First-principles data

formula, space group, system, functional, remark, surface energy [J/m^2]
monoclinic ordered PbSe0.75Te0.25, "P21/m, #11", "(001) slab, 10.1 Å thick", SCAN, doubtful: it includes the strain energy of another functional's geometry, 0.36
Mo2C, R-3m, "(11-20) surface, 5.9 Å film", DFT-PBEsol, -, 3.53
orthorhombic SmAsTe, "Pnma, #62", "(010) slab, 8.1 Å thick", SevenNet-l3i5 (machine-learned potential), -, 0.77
Y3CuGa2Al3, P-62m, "(10-10) surface, 17.9 Å film", MACE-MPA-0 (machine-learned potential), -, 1.24
tetragonal Pd4Au3Al, "I4/mmm, #139", "(100) slab, 4.1 Å thick", WC, doubtful: it includes the strain energy of another functional's geometry, 1.69
tetragonal La5PtZn4, "P4/mmm, #123", "(110) slab, 7.8 Å thick", HSE03, doubtful: it includes the strain energy of another functional's geometry, 0.82
tetragonal CaY2Cu, "P4/mmm, #123", "(110) slab, 12.4 Å thick", DFT (LDA), doubtful: it includes the strain energy of another functional's geometry, 0.89
tetragonal Zn2GeTe4, "I-42m, #121", "(101) slab, 21.3 Å thick", DFT-r2SCAN, -, 0.27
orthorhombic MgSc6Cu5, "Cmmm, #65", "(010) slab, 13.8 Å thick", DFT-r2SCAN, -, 1.33
Ti2Nb2CN3, P4/mmm, "(110) surface, 4.3 Å film", DFT-r2SCAN, -, 1.46
cubic Pd3In, "Pm-3m, #221", "(311) slab, 4.8 Å thick", r²SCAN+SOC, doubtful: it includes the strain energy of another functional's geometry, 1.50
tetragonal Sr2Ca, "I4/mmm, #139", "(110) slab, 14.5 Å thick", AM05, doubtful: it includes the strain energy of another functional's geometry, 0.56